Crystal  Symmetry  Theory  Remark  Result
Ag2 As4 Fe3 Hf1  Pm, No. 6  r2SCAN+rVV10  -  formation enthalpy -0.2 eV per atom
N2 S3 Sr2 Zr2  C2/m, No. 12  HSE  -  computed direct gap E_g^dir 3.23 eV; computed energy gap including spin-orbit interaction 2.78 eV
Co3TeO5  I4/mmm  r2SCAN+U+rVV10  the magnetic order is undecided  site magnetic moment (max.) 2.60 Bohr magnetons; J_s 0.00 T; magnitude of the spin polarisation P at the Fermi energy 0.00 %; E(lowest non-FM order) − E(FM) -21 meV per magnetic atom
YIn3O6  P21/m  r²SCAN  -  volume 12 A^3/atom
Fe1 O3 Sb1  Cmc2_1, No. 36  r2SCAN+U  -  formation enthalpy -1.5 eV per atom
MgTa2Mn  I4/mmm  r²SCAN  -  net magnetic moment μ 0.0 Bohr magnetons per atom
Cu2 Mo1 O6  Pbcn, No. 60  r²SCAN  -  computed band gap 0.5 eV
Ca1 F7 Ni1 Y1  Pmn2_1, No. 31  r2SCAN+U  -  site magnetic moment (max.) 1.76 Bohr magnetons; J_s 0.00 T; E(lowest non-FM order) − E(FM) -6 meV per magnetic atom
Ca2 Ge5 Se8 Sn1  Cmmm, No. 65  r2SCAN with spin-orbit coupling  -  E_inv (r2SCAN, negative for inverted bands) -0.58 eV
In2 O5 Ta2  Amm2, No. 38  r²SCAN  -  formation enthalpy -2.4 eV per atom
Ba2 Ge1 P4 Si1  P4_2/nnm, No. 134  r²SCAN  -  volume 34 A^3/atom
RhOSe  C2/c  r2SCAN+rVV10  the magnetic order is undecided  site magnetic moment (max.) 0.37 Bohr magnetons; J_s 0.07 T; magnitude of the spin polarisation P at the Fermi energy 3 %; E(lowest non-FM order) − E(FM) 0.0 meV per magnetic atom